Q: What does HSE give for HgZr5 [P4/mmm, #123] (using the Zr5Zn cell parameters) (remark: without LO-TO splitting)?
A: The highest optical phonon frequency at Γ is 207 cm-1.

Task: estimate the DSH result for TiSc2CaO6 [R-3, #148].
Answer: calculated band gap 6.97 eV

Task: estimate the GGA-PBEsol result for AlRuGa [Cmcm] (on the lattice of MgRuGa) (remark: doubtful: the average over energy may be far from the value at the Fermi level itself, and can even change the other way).
Answer: N(E) within ~0.2 eV of EF 0.329 states/eV per atom

Task: estimate the MACE-MPA-0 (machine-learned potential) result for ordered In0.75Ga0.25P0.75Sb0.25 [R3m, #160].
Answer: atomic volume 27.3 A^3/atom

Task: estimate the PBEsol+SOC result for IrV2C [R3m, #160].
Answer: N(E) within ~0.2 eV of EF 0.594 states/eV per atom

Q: What does GGA-PBEsol give for CuNb5 [Cmmm, #65] (using the V5Cu cell parameters) (remark: without LO-TO splitting)?
A: The highest optical phonon frequency at Γ is 359 cm-1.

Q: What does r²SCAN give for ordered Nb0.5Ta0.5W2 [Cmmm, #65]?
A: The λe-ph is 0.162 and the electron mean free path λ (300 K) is 26.57 nm.

Q: What does r2SCAN+SOC give for IrRu2 [P-6m2, #187]?
A: The N(E) within ~0.2 eV of EF is 0.779 states/eV per atom.

Task: estimate the HSE06+D3(BJ) result for ordered In0.75Ga0.25Se0.75S0.25 [Cm, #8] (P = 6 GPa) (remark: without LO-TO splitting).
Answer: highest optical phonon frequency at Γ 327 cm-1

Q: What does PET-OMat-S+D3(BJ) (machine-learned potential) give for InKS2 [I-4m2, #119] (remark: without LO-TO splitting)?
A: The highest optical phonon frequency at Γ is 298 cm-1.

Task: estimate the SevenNet-0 (machine-learned potential) result for MnBaAs [P4/nmm, #129] (remark: doubtful: it relaxed to a cell whose proportions differ from the given one's by over 8%).
Answer: elastic modulus C11 52.29 GPa, elastic modulus C12 10.66 GPa, elastic modulus C13 0.10 GPa, elastic modulus C33 0.16 GPa and elastic modulus C44 -0.10 GPa

Task: estimate the vdW-DF2 result for ScZrLa2Ge2 [Immm, #71].
Answer: N(E) within ~0.2 eV of EF 1.415 states/eV per atom

Task: estimate the HSE06+D3(BJ) result for Bi4S4ICl3 [P3m1].
Answer: bulk modulus B0 26 GPa

Task: estimate the HSEsol result for CuGdOSe [P4/nmm, #129].
Answer: magnetization M 1.75 μB/atom

Task: estimate the GGA-PBEsol result for ordered AgIn0.5Al0.5TeSe [P1, #1] (remark: without LO-TO splitting).
Answer: highest optical phonon frequency at Γ 334 cm-1

Q: What does MACE-MPA-0 (machine-learned potential) give for K2HgTe2 [I4/mmm] (remark: doubtful: it relaxed to a cell whose proportions differ from the given one's by over 8%)?
A: The atomic volume is 50.3 A^3/atom.

Q: What does HSE give for B2 NiMn [Pm-3m] (+0.8% uniaxial strain along [110]) (remark: without LO-TO splitting)?
A: The highest optical phonon frequency at Γ is 258 cm-1.

Q: What does HSE give for WIr [I41/amd]?
A: The calculated band gap is 0.00 eV.

Task: estimate the MACE-MPA-0 (machine-learned potential) result for TlAgS [P-6m2].
Answer: isotropic shear modulus μ (Hill approximation) 7.64 GPa, polycrystalline Young's modulus (Hill) 21.48 GPa, elastic modulus C11 64.28 GPa, elastic modulus C12 56.58 GPa, elastic modulus C13 23.13 GPa and elastic modulus C33 40.05 GPa

Q: What does HSE give for CdPb4STe4 [R-3m, #166] (+3% axial strain in the [1-100] direction) (remark: without LO-TO splitting)?
A: The highest optical phonon frequency at Γ is 190 cm-1.

Task: estimate the PET-OMat-S (machine-learned potential) result for Zn2HgCd3Te6 [Cm, #8].
Answer: E_f -0.41 eV per atom

Task: estimate the GGA-PBEsol result for TiMoS3Se [P3m1] (remark: doubtful: it includes the strain energy of another functional's geometry).
Answer: E_f -1.02 eV per atom

Q: What does GGA-PBEsol give for GaAu7 [Fm-3m, #225]?
A: The bulk modulus B0 is 162 GPa.

Q: What does GGA-PBEsol give for ZnCs2F4 [I4/mmm, #139] (using the Fr2ZnF4 cell parameters) (remark: without LO-TO splitting)?
A: The highest optical phonon frequency at Γ is 382 cm-1.